Computed values

Cu2As (P4/nmm), neutral As vacancy, 24-atom cell, Cu-rich by DFT (PBE) (remark: doubtful: it includes the strain energy of another functional's geometry) -> E_form 1.1 eV
CdH2O2 (P-3m1), sheet, 1 layer by DFT-LDA -> E_vac − E_CBM 2.4 eV
α-B, neutral boron self-interstitial, 48-atom cell, μi = μi(pure element) by rSCAN (remark: doubtful: it includes the strain energy of another functional's geometry) -> E_form 5.2 eV
lanthanum iron silicide LaFeSi (#129), neutral silicon vacancy, 24 atoms/cell by DFT (PBEsol) -> DOS within ~0.4 eV of EF 1.029 states/eV per atom
fluorite-type PtAl₂, (311) surface, 10.7 Å thin film by DFT (PBE) -> WF 4.4 eV
SnGeSSe3, Al substituting for Ge in a sheet, 25% Al by LAK (remark: doubtful) -> WF 6.2 eV
Th-Cu compound ThCu₂ (#191), (101̄1) surface, 10.1 Å thin film by r2SCAN meta-GGA -> surface energy γ 1.3 J m-2
Ga1 Se1 Te1 Tl1 (#187), cadmium at the gallium position, 1-in-8 replacement by PBE+D3(BJ) -> calculated HOMO-LUMO energy gap ΔEHL 0.000 eV